Calculated properties

AMSET in r2SCAN with spin-orbit coupling run on TlAg6Cu6Al11S24 in C2, temperature: 300, carriers: electrons, doping: 19 finished: AMSET-calculated electron mobility μe at 300 K = 52 cm² V⁻¹ s⁻¹, Seebeck coefficient calculated with AMSET at 300 K and an electron concentration of 10¹⁹ cm⁻³ = -205 uV/K, peak n-type thermoelectric power factor S²σ at 300 K from AMSET = 2.4 μW/(cm K²)
AMSET in r2SCAN with spin-orbit coupling run on InAlO₃ in P6₃/mmc, #194, temperature: 300, carriers: electrons, doping: 19 finished: AMSET-calculated electron mobility μe at 300 K = 295 cm² V⁻¹ s⁻¹, Seebeck coefficient calculated with AMSET at 300 K and an electron concentration of 10¹⁹ cm⁻³ = -126 uV/K, peak n-type thermoelectric power factor S²σ at 300 K from AMSET = 3.8 μW/(cm K²)
AMSET in r2SCAN run on W3PoTe12O48 in P-1, temperature: 300, carriers: electrons, doping: 19 finished: AMSET-calculated electron mobility μe at 300 K = 12 cm² V⁻¹ s⁻¹, Seebeck coefficient calculated with AMSET at 300 K and an electron concentration of 10¹⁹ cm⁻³ = -265 uV/K, peak n-type thermoelectric power factor S²σ at 300 K from AMSET = 2.2 μW/(cm K²)